First-principles data

Task: estimate the r2SCAN + Landauer transport result for Al substituting for Ni at the asymmetric 35.4° grain boundary (1 -4 1)/(-11 -4 5) (Σ27) in CsCl-type NiAl (lowest arrangement found, 7.66 antisite atoms per nm²) (remark: this method missed its lab check on pure metals' clean boundaries; may depend on the cell's size).
Answer: specific resistance 1.24 fΩ m², mean electron reflection probability (incident from the (1 -4 1) grain) 55.2 %, mean electron reflection probability (incident from the (-11 -4 5) grain) 56.3 % and Landauer conductance per area 0.4501 ×10¹⁵ S/m²

Q: What does scalar-relativistic ωB97M-V give for an isolated system of one neutral helium atom and one neutral lithium atom (lowest electronic state found, relative to the separate atoms) (remark: not checked against measurements)?
A: The interaction energy (0.25 Å apart) is 137.2 eV, the interaction energy (0.3 Å apart) is 101.4 eV, the interaction energy (0.35 Å apart) is 77.18 eV, the interaction energy (0.4 Å apart) is 59.74 eV, the interaction energy (0.45 Å apart) is 46.61 eV and the interaction energy (0.5 Å apart) is 36.51 eV.

Task: estimate the HSE06 (relaxed in HSE06) result for interstitial H in amorphous In-Zn oxide (In:Zn = 2:1) (27 sampled sites that can trap electrons, Fermi level at the conduction band minimum) (remark: a learned potential made the glass).
Answer: share of sites whose stable charge is +1 100 %

Q: What does r2SCAN+rVV10+SOC give for freestanding 2H-MoS₂ (monolayer, 2% biaxial tensile strain) with one adsorbed Au atom (remark: such values missed their lab check)?
A: The transition level above valence band (+1/0) is 0.29 eV, the transition level below conduction band (+1/0) is 1.00 eV, the transition level relative to the vacuum level (+1/0) is -5.72 eV, the transition level above valence band (0/-1) is 1.65 eV, the transition level below conduction band (0/-1) is -0.36 eV and the transition level relative to the vacuum level (0/-1) is -4.36 eV.